DFT results

Experimentally, Sr(OH)2 (Pnma) has a refractive index of 1.61 (at 589 nm, greatest principal value). Within DFT (r2SCAN), Sr(OH)2 (Pnma) is found to have an ε∞ of 2.63, an ε0 − ε∞ of 6.43, a refractive index of 1.62, a birefringence of 0.027, a sub-gap reflectivity R of 0.056 and an electronic polarizability volume of 4.90 Å³ per formula unit.
melanothallite (Cu₂OCl₂) was studied in DFT (r2SCAN), where its average Cu vibrational frequency ωav equals 187 cm^-1, its average O vibrational frequency ωav equals 452 cm^-1 and its average Cl vibrational frequency ωav equals 180 cm^-1.
Within DFT (r2SCAN), CaGeS₂ (Pmc2₁) (temperature: 600 K) is found to have a median velocity of phonons carrying heat along the worst-conducting direction of 1.8 km s⁻¹ and a median relaxation time τ of the heat carriers in the most thermally resistive direction of 1.5 ps.
LiCa₃OsO₆ (lithium calcium osmium oxide) (R3̄c) was studied in DFT (r2SCAN), where its ω_max equals 744 cm^-1, its average phonon frequency equals 322 cm^-1, its equivalent Debye temperature for the first phonon frequency moment equals 618 K, its largest gap in the phonon spectrum equals 114 cm^-1, its ZPE equals 60.0 meV per atom and its specific isochoric heat capacity cv at T = 298 K equals 0.532 J g⁻¹ K⁻¹.
Within hybrid DFT (HSE06), CaMn(PO4)2 (P-3) is found to have an ε∞ of 3.78, a refractive index of 1.94, a birefringence of 0.040, a sub-gap reflectivity R of 0.103 and an electronic polarizability volume of 15.4 Å³ per formula unit.
Conduction electrons in BaSrMg₂F₈ (barium strontium magnesium fluoride) (I4̄) was studied in HSE06 + SOC, where its Seebeck coefficient at 600 K and a carrier concentration of 1e+18 cm⁻³ equals -501 μV K⁻¹, its Seebeck coefficient at 600 K and a carrier concentration of 1e+19 cm⁻³ equals -305 μV K⁻¹ and its Seebeck coefficient at 600 K and a carrier concentration of 1e+20 cm⁻³ equals -129 μV K⁻¹.
Within HSE06 + SOC, hole-type charge carriers in Sc₂HfS₅ (scandium hafnium sulfide) (Cmcm) is found to have a maximum power factor per unit relaxation time (PF/τ) at 300 K of 5.5 ×10¹⁰ W/(m K² s), a maximum power factor per unit relaxation time (PF/τ) at 600 K of 15 ×10¹⁰ W/(m K² s) and a maximum power factor per unit relaxation time (PF/τ) at 900 K of 27 ×10¹⁰ W/(m K² s).
Within r²SCAN + SOC, hole-type charge carriers in Ba₂CaMgAl₂F₁₄ (C2/c) (remark: The holes are so heavy that they may hop rather than move in bands, which the calculation assumes) is found to have a Seebeck coefficient at 900 K and a carrier concentration of 1e+18 cm⁻³ of 836 μV K⁻¹, a Seebeck coefficient at 900 K and a carrier concentration of 1e+19 cm⁻³ of 638 μV K⁻¹, a Seebeck coefficient at 900 K and a carrier concentration of 1e+20 cm⁻³ of 439 μV K⁻¹ and a Seebeck coefficient at 900 K and a carrier concentration of 1e+21 cm⁻³ of 239 μV K⁻¹.